Au5Be10Rh7 in Amm2; r²SCAN; shear elastic modulus: 80 GPa; Young's modulus (Y): 210 GPa